First-principles data

Compound & Symmetry & Case & Functional & Remark & Result \\
\hline
orthorhombic silver gallium germanide AgGa2Ge5 & Fmmm & - & HSE & doubtful: it relaxed to a cell whose proportions differ from the given one's by over 8% & volume 18.7 Å³/atom \\
tetragonal strontium calcium silicide SrCaSi & P4_2/mmc & - & PET-OMat-S (machine-learned potential) & - & lowest zone-center optical phonon frequency (negative if imaginary) 54.99 cm⁻¹ \\
rhombohedral potassium rubidium thallium chloride KRb2TlCl6 & R-3 & - & SG4 & - & incompressibility 13 GPa \\
tetragonal tin telluride Sn3Te & P4/mmm & - & r²SCAN+rVV10 & - & enthalpy of formation -0.07 eV atom⁻¹ \\
trigonal HfZrGeS6 & P3m1 & - & rVV10 & doubtful: the gap is so narrow that the bands may be inverted & average electron effective mass 0.51 mₑ \\
LaRh2NiB & P4/mmm & - & HSE & - & single-crystal elastic constant C33 268.3 GPa; single-crystal elastic constant C44 43.08 GPa; ν (Hill average) 0.338; polycrystalline longitudinal sound velocity 5.190 km s⁻¹; transverse acoustic velocity v_T in polycrystalline form 2.569 km s⁻¹; Debye temperature from elastic constants 350.7 K \\
hexagonal zinc metatitanate & - & -1.2% (0001) biaxial strain & rigid-ion Morse (force field) & - & elastic strain energy 3.965 meV/atom; average in-plane normal stress (+ tensile, − compressive) -5.202 GPa \\
cubic WCaSrBaO6 & F-43m & - & HSE & - & calculated smallest direct gap 4.341 eV \\